compound, case, method, remark, result
a-InGaZnO4 (cooling rate 3 K/ps), "Ga atom (bonded to 4 O; 3.22 Å from the defect) at interstitial H (charge -1; as H on metal; nearest metals Zn at 1.6 Å, Ga at 1.7 Å, Zn at 3.0 Å, Ga at 3.2 Å and In at 3.3 Å)", DFT-r2SCAN, such values missed their lab check; a learned potential made the glass; usually not the lowest form at this charge, C_Q(⁷¹Ga) -19.6 MHz; EFG asymmetry parameter η 0.78
transition state in the aqueous cleavage of the Si-O bond of Si(CH2CH2CF3)(CH3)2-OSiH3 (a cluster model of a silylated oxide or low-k film) by water (helped by H3PO4), "3 further explicit waters, etchant at 1 mol/L, direct path with no adduct; at this point: Si-O forms, Si-O breaks and 2 H transfers", B3LYP-D4/C-PCM, -, interatomic distance r(Si-O) for the bond to the departing group 2.257 angstrom; magnitude of the unstable-mode frequency 65 cm^-1; d(Si–O) of the forming bond 1.904 angstrom; angle between the forming bond and the leaving-group bond 177 degrees